Simulation summary

formula & symmetry & case & functional & result \\
\hline
alpha-Cu3V2O8 & P-1 & at 600 K & r²SCAN & median free path of the heat carriers 3.5 nm; median vg of heat-carrying phonons 2.3 km s⁻¹; τ_median of heat-conducting phonons 1.5 ps \\
WSb2O6 & P-1, #2 & - & r²SCAN & ωLO,max 950 cm-1 \\
fingerite (V6Cu11O26) & - & 300 K & r²SCAN & cubic-to-harmonic force ratio in percent at classical thermal displacements 17; 100 × τ_4ph⁻¹/τ_total⁻¹ for heat-carrying modes 13; Wigner coherence term as a percentage of total κL 31 \\
MnInB2O6 & P-1, #2 & 300 K & r2SCAN+U & lattice thermal conductivity (kL) 12 W/(m K); lattice thermal conductivity κl in the absence of isotopic disorder 12 W/(m K); lattice contribution to the thermal conductivity with 100 nm grains 7.4 W/(m K); phonon thermal diffusivity 4.4 mm²/s; volumetric heat capacity at constant volume 2.66 MJ/(m³ K); heat-capacity-weighted anharmonic phonon linewidth as a percentage of frequency 1.2 \\
CaTa2O11P2 & C2/c, #15 & 600 K & r²SCAN & a-axis lattice thermal conductivity 2.3 W/(m K); phonon thermal conductivity along b 1.4 W/(m K); κ_lat (c axis) 2.0 W/(m K) \\
BaNiSe2O8 & R-3, #148 & - & r2SCAN+U & V/N 14 Å^3/atom \\
WLa2O6 & P2_12_12_1, #19 & - & r²SCAN & maximum Pockels coefficient r_max 0.23 pm/V; maximum n³r 2.09 pm/V; maximum electro-optic figure of merit n³r/ε (ε along the field) 0.09 pm/V \\
LaCN2Cl & P2_1/m, #11 & - & r²SCAN & F_vib(50 K) 85 meV atom⁻¹; F_vib(100 K) 83 meV atom⁻¹; F_vib(200 K) 71 meV atom⁻¹; F_vib(298 K) 51 meV atom⁻¹; F_vib(600 K) -44 meV atom⁻¹; F_vib(1000 K) -221 meV atom⁻¹ \\